r²SCAN gives NbV2Pt (Ama2) a calculated band gap of 0.00 eV.

r²SCAN predicts that Sr3IrAg (C2/m) has a volume of 34.8 Å³ per atom.